Simulation summary

| Compound | Space group | Theory | Average volume per atom [Å^3/atom] |
|---|---|---|---|
| PdSi6 | P-3m1, trigonal | r²SCAN | 19.3 |